Crystal; Space group; System; Theory; Remark; Result
ZrTiAs2 (11-20) surface; R3m; 3.7-Å-thick slab; PET-OMat-S (machine-learned potential); -; surface formation energy 1.13 J/m²
SrGaN (1 0 0) surface; P4/nmm; 9.4-Å-thick slab; r²SCAN; -; "mean nearest-neighbour (NN) spacing 2.067 Å; slab thickness d between the centres of the outermost atoms 7.627 Å; minimum distance between any two atoms 1.795 Å"
Cu3Au-type Ni3In; -; In-site Sb (Sb_In), on 1 of 8 sublattice sites; GGA-PBEsol; -; substitutional energy -0.71 eV
TiS; P-6m2; -; HSE; -; average DOS within approximately ±0.4 eV of the Fermi level 0.134 states/eV per atom
InTeS (0 0 1) surface; Cmcm; 14.2-Å-thick slab; r²SCAN; -; E_vac − E_F 4.92 eV
Ta2MoWIr6Co6; Imm2; -; MACE-MPA-0 (machine-learned potential); -; "aggregate shear-wave velocity V_S 2.895 km s⁻¹; θ_D from elastic constants 403.8 K"
TiMo4; R-3m; (0001) surface, 9.1 Å film; EAM (force field); -; surface formation energy 2.76 J/m²
HfTaSe2Te2; P-1; neutral Se-on-Te antisite (next to 1 Hf and 2 Ta), 24-atom cell, from the pure elements; vdW-DF-cx; doubtful: it includes the strain energy of another functional's geometry; formation energy E_f -0.73 eV